DFT results

Crystal, Space group, Case, Theory, Remark, Result, expt.
monoclinic Mg₂Sn₂AsP₃, No. 5, -, "r²SCAN, of the electrons alone, at long wavelengths", -, birefringence 0.108; refractive index 2.914, -
SrCaCoN2, C2/m, -, r²SCAN, without scattering by spins, lattice thermal conductivity along a at 300 K by the Boltzmann equation in r2SCAN 4.42 W/(m K); lattice thermal conductivity along b at 300 K by the Boltzmann equation in r2SCAN 4.47 W/(m K); lattice thermal conductivity along c at 300 K by the Boltzmann equation in r2SCAN 4.08 W/(m K); mean lattice thermal conductivity with one isotope of each element at 300 K by the Boltzmann equation in r2SCAN 4.55 W/(m K); lattice thermal conductivity in its best direction at 300 K by the Boltzmann equation in r2SCAN 5.17 W/(m K), -
Ca4Ni3In16, P4/mmm, -, r²SCAN, -, density 6.75 g/cm³; energy above competing phases 34 meV/atom; cohesive energy 2.99 eV/atom; states at Fermi level 0.38 per eV per atom, -
monoclinic AgScW₂O₈, No. 12, -, "r²SCAN with independent particles and HSE06's gap, at 589 nm", -, "birefringence at 589 nm, if that lies below the direct gap 0.062; refractive index at 589 nm, if that lies below the direct gap 2.28", -
monoclinic GeSiSe₃, No. 12, (001) facet, r²SCAN+D4, -, surface energy 0.12 J/m², -
A-site-ordered spinel CuInCr₄S₈, -, -, r²SCAN, -, density 4.18 g/cm³; energy above competing phases -42 meV/atom; cohesive energy 4.11 eV/atom, -
Y₃Al₅O₁₂ garnet, -, -, DD-RSH-CAM with spin-orbit coupling, -, theoretical band gap 8.09 eV, "optical gap 6.4 eV (garnet, single crystal)"
tetragonal Ta₂B, No. 140, -, r²SCAN, -, energy of formation -0.59 eV per atom, -
Sc6FeSb2, P-62m, -, r²SCAN, -, energy of formation -0.60 eV per atom, -
trigonal CsBiMnCl₆, No. 149, -, r²SCAN+rVV10, -, density 3.30 g/cm³; energy above competing phases 40 meV/atom; cohesive energy 3.25 eV/atom, -
orthorhombic Pr₃GaSi₃, No. 44, -, r²SCAN, -, volume 23.5 Å³ per atom, -
rhombohedral SiTe, No. 166, temperature: 300, r²SCAN+rVV10, "without scattering by electrons; metallic, and in good metals electrons carry most of the heat; the lattice part leaves out scattering by electrons, so may be too high", lattice thermal conductivity in r2SCAN with dispersion forces at 300 K in the best direction 5.6 W/(m K); mean lattice thermal conductivity with one isotope of each element at 300 K by the Boltzmann equation in r2SCAN 4.08 W/(m K); lattice thermal conductivity along a at 300 K by the Boltzmann equation in r2SCAN 5.55 W/(m K); lattice thermal conductivity along b at 300 K by the Boltzmann equation in r2SCAN 5.55 W/(m K); lattice thermal conductivity along c at 300 K by the Boltzmann equation in r2SCAN 1.05 W/(m K), -
orthorhombic Fe₁₄GaGe, No. 65, -, r²SCAN, -, density 8.02 g/cm³; energy above competing phases 28 meV/atom; cohesive energy 4.54 eV/atom; states at Fermi level 0.53 per eV per atom, -
orthorhombic YMoO₃, No. 62, -, r²SCAN+U+rVV10, -, bulk modulus 190 GPa, -
tetragonal SrCo₂As₂, No. 139, -, "r²SCAN, from the optical spectrum", -, plasma energy of the free electrons 3.21 eV, -
KHoO2, R-3m, -, "r²SCANh, of the electrons alone, at long wavelengths", -, birefringence 0.127; refractive index 1.801, -
monoclinic Zr₂NiGa₃, No. 8, -, "phonons alone in r²SCAN, at 300 K", -, "mean free path of electrons at 300 K in r2SCAN, with any correction for spin-orbit coupling 4.8 nm; phonon-limited resistivity at 300 K in r2SCAN, with any correction for spin-orbit coupling 41.41 μΩ cm", -
monoclinic CoV₂O₆, -, -, r²SCAN+U, -, density 4.24 g/cm³; energy above competing phases -5 meV/atom, -
tetragonal Sc₂MgGa₂, No. 127, -, "r²SCAN, for the best-conducting or the mean polarisation", above a zero of ε1 at 1.82 eV that is too damped to count, energy of the lowest plasmon for the best-conducting or the mean polarisation 13.90 eV, -
orthorhombic PbZn₂SiN₄, No. 31, (100) facet, r²SCAN, may be polar, surface energy 1.30 J/m², -
tetragonal Y₅Bi₄Se, No. 87, (310) facet, r²SCAN+rVV10, -, surface energy 0.65 J/m², -
tetragonal Tl₂SeBr₆, No. 87, -, HSEsol, -, net moment 0.00 μB per atom, -
ZnAl, R-3m, -, PBEsol, -, logarithmic mean energy of the phonons that couple 16.6 meV; London penetration depth without defects 23 nm; coherence length without defects 2210 nm; product of λ and the phonons' mean square energy 232 meV², -
Sc2NiAs, P21/m, "(012) surface, no spin", PBEsol, -, work function 3.72 eV, -